Computed values

crystal, symmetry, theory, remark, energy of mixing from CoPdNi3 and MnPdNi3 in the Imm2 structure [meV/atom]
MnCoPd2Ni6, "C2, no. 5", r²SCAN, doubtful: it includes the strain energy of another functional's geometry, -6.812